DFT results

r2SCAN meta-GGA gives monoclinic Pt2Y5O12 (C2/m) a magnetic moment at the Pt site of 0.18 μ_B.

r2SCAN meta-GGA predicts that trigonal CdYIO6 (P-31c) has an average volume per atom of 13.5 A^3/atom.

r2SCAN meta-GGA gives Cs2CaPuO6 (Fm-3m) an occupation n_2p per O atom of 4.7 and an oxygen 2p band centre (filled states only, valence band top at zero) of -1.63 eV.

r2SCAN shifted to the HSE06 gap gives tetragonal PdY2RaO5 (P4/mbm) a direct absorption edge (α = 1 μm⁻¹) of 3.98 eV, a calculated offset of the absorption onset above the band gap of 0.18 eV, a direct absorption edge (α = 10 μm⁻¹) of 4.74 eV, a direct contribution to the absorption coefficient at 589 nm of 0.00 per μm and a limiting efficiency of a 0.5-micrometre-thick solar cell based on the direct absorption spectrum of 0.0 %.

HSE06 hybrid DFT gives orthorhombic VMn3O6 (Cmc21) a calculated minimum direct energy gap of 3.04 eV.

r2SCAN+rVV10 predicts that Na3Ba3SbAs2 (P-62m) has a shortest Na–As bond length of 3.13 angstrom, a shortest Na–Sb bond length of 3.17 angstrom and a shortest Ba–As bond length of 3.44 angstrom.

r2SCAN+rVV10 gives monoclinic ScAgTlBr6 (C2) an energy above hull (E_hull) of 63 meV per atom, a crystal binding energy relative to isolated atoms of 3.21 eV/atom, a density ρ of 4.83 g/cm3 and a formation energy with SOC of -1.124 eV/atom.

r2SCAN+rVV10 predicts that orthorhombic BiNiLa2 (Pnma) (remark: metallic, and in good metals electrons carry most of the heat) has a K/G of 1.83, a longitudinal sound velocity vL of 3.41 km/s, a speed of sound (transverse waves) of 1.91 km/s, a mean acoustic wave velocity of 2.13 km/s, a ΘD of 207 K and an amorphous limit of the lattice thermal conductivity of 0.43 W m-1 K-1.

r2SCAN meta-GGA predicts that monoclinic Pd2Mg3La2 (C2/m) has a DOS at the Fermi level of 0.60 per eV per atom.

r2SCAN+rVV10 gives Pm3TmS6 (R-3) (remark: 4f levels left out) an energy above hull (E_hull) of 55 meV per atom and a density ρ of 4.94 g/cm3.

r2SCAN+rVV10 gives Cs2MgCrS4 (Fddd) a valence-band separation Ev1 − Ev2 within the VBM spin channel of 0.00 eV.

r2SCAN meta-GGA predicts that monoclinic TaHf2ScC4 (P2/m) has a 46 component of the elastic stiffness tensor in Voigt notation of 8.8 GPa.

r2SCAN meta-GGA gives monoclinic SnRh2As (P21/m) a L* value of 78, a CIELAB red-green coordinate a* of -1, a CIELAB yellow-blue coordinate b* of 4 and a chroma in the CIE L*a*b* colour space of 4.

r2SCAN + spin-orbit coupling predicts that monoclinic Zn2MgCs2S4 (C2/m) has a r2SCAN Eg w/ SOC of 3.47 eV.

r2SCAN+U predicts that monoclinic GaPdNiF6 (C2/c) has a shortest Ga–F bond length of 1.87 angstrom, a shortest Ni–F bond length of 1.99 angstrom and a shortest Pd–F bond length of 2.27 angstrom.

r2SCAN meta-GGA predicts that monoclinic Au3BiO6 (C2/m) has an occupation n_6s per Bi atom of 1.9, a bismuth 6s band centre (filled states only, valence band top at zero) of -9.08 eV, an occupation n_6p per Bi atom of 1.2, a bismuth 6p band centre (filled states only, valence band top at zero) of -4.50 eV, an occupation n_5d per Au atom of 8.8 and a gold 5d band centre (filled states only, valence band top at zero) of -4.61 eV.

r2SCAN+rVV10 gives monoclinic BaGeS3 (C2/m) a calculated dE_g^dir/d ln V of 3.51 eV and a hydrostatic bulk modulus of 33.2 GPa.

r2SCAN meta-GGA gives monoclinic RhPt2Si (C2/m) an average volume per atom of 14.3 A^3/atom.

r2SCAN meta-GGA gives cubic RhCo5S8 (F-43m) a Curie temperature of 250 K, a mean-field ordering temperature of 301 K, a TCW of 301 K and a magnon band width of 102 meV.

r2SCAN + spin-orbit coupling gives triclinic C4H8BF4N5 (P-1) a spin-orbit-induced spin splitting in the valence band of 0.00 meV, a valence-band spin-splitting coefficient α of 0.00 eV Å, a spin splitting of the conduction band of 0.00 meV and a conduction band spin splitting parameter αc of 0.00 eV Å.

r2SCAN meta-GGA gives Mg5PdIn4 (P4/mmm) an ε″ (interband, 3 eV) of 7.5 and an ε″ (interband, 5 eV) of 1.7.

r2SCAN meta-GGA predicts that trigonal Ru2MgBa3O9 (P-3m1) has a ∂Eg/∂p of -7.4 meV/GPa, a calculated bandgap volume deformation potential αV of 1.07 eV, a calculated dE_g^dir/d ln V of 0.87 eV, a logarithmic derivative of the magnetic moment with respect to volume of 0.40 and a hydrostatic bulk modulus of 144 GPa.

r2SCAN meta-GGA gives monoclinic AuRu2La6 (C2/m) a L* value of 80, a CIELAB red-green coordinate a* of -1, a CIELAB yellow-blue coordinate b* of 2 and a chroma in the CIE L*a*b* colour space of 2.

r2SCAN meta-GGA predicts that monoclinic In2MgCa2 (C2/m) has a reflectivity at 450 nm of 49 %, a reflectivity at 550 nm of 62 %, a reflectivity at 633 nm of 65 % and a reflectivity at 650 nm of 65 %.

r2SCAN meta-GGA gives SrIn2Sn6 (Cmmm) a free-carrier plasma frequency of 5.52 eV, an RMS Fermi velocity of 9.13 ×10⁵ m/s, a ρ0λ product of 16.0 ×10⁻¹⁶ Ω m², a plasma frequency along the direction where it is lowest of 4.40 eV, a largest principal value of ωp of 7.19 eV and a ρλ along the most favorable axis of 10.5 ×10⁻¹⁶ Ω m².

r2SCAN meta-GGA gives rhombohedral Ga4Cu2NiY (R-3m) a mean atoms-in-molecules (AIM) charge on Y of 1.66 e, a mean atoms-in-molecules (AIM) charge on Ni of -0.38 e, a mean atoms-in-molecules (AIM) charge on Cu of -0.33 e and a mean atoms-in-molecules (AIM) charge on Ga of -0.15 e.

r2SCAN meta-GGA predicts that Sn-119 Mossbauer data on orthorhombic SnNi2Mg2 (Immm) has a δ(Sn) relative to CaSnO3 or SnO2 of 1.79 mm/s, a QS(Sn) of -2.23 mm/s, a tin electric field gradient (Vzz) of 25.0 ×10²¹ V/m² and a (Vxx − Vyy)/Vzz at the Sn site of 0.68.

r2SCAN meta-GGA gives monoclinic Ga7Ag2Pd2 (C2/m) a 400–700 nm absorption cross section per volume of a sphere in water in the small-particle limit of 10 μm²/μm³ and a 700–1350 nm absorption cross section per volume of a sphere in water in the small-particle limit of 2.8 μm²/μm³.

r2SCAN+U+rVV10 predicts that triclinic CoH10P4O16 (P-1) has a 44 component of the elastic stiffness tensor in Voigt notation of 12.3 GPa, a 55 component of the elastic stiffness tensor in Voigt notation of 12.5 GPa, a 66 component of the elastic stiffness tensor in Voigt notation of 37.1 GPa, a 14 component of the elastic stiffness tensor in Voigt notation of 2.0 GPa, a 15 component of the elastic stiffness tensor in Voigt notation of -0.9 GPa and a 16 component of the elastic stiffness tensor in Voigt notation of 0.5 GPa.

r2SCAN meta-GGA gives orthorhombic Nb2BiCsO7 (Pmc21) a 44 component of the elastic stiffness tensor in Voigt notation of 67.6 GPa, a 55 component of the elastic stiffness tensor in Voigt notation of 29.6 GPa and a 66 component of the elastic stiffness tensor in Voigt notation of 31.1 GPa.

r2SCAN meta-GGA predicts that SrRu2Ge2B (P4/mmm) has an ε″ (interband, 3 eV) of 13 and an ε″ (interband, 5 eV) of 11.

r2SCAN meta-GGA gives tetragonal Ru5Zr2GeB2 (P4/mbm) a reflectivity at 450 nm of 50 %, a reflectivity at 550 nm of 49 %, a reflectivity at 633 nm of 49 % and a reflectivity at 650 nm of 49 %.